Calculated properties

Formula & Space group & System & Method & A({511})/A$_{total}$ from the Wulff construction [%] \\
\hline
cubic MgZr$_3$N$_4$ & Pm$\bar{3}$m & face: (5 1 1) & r2SCAN meta-GGA & 0.0 \\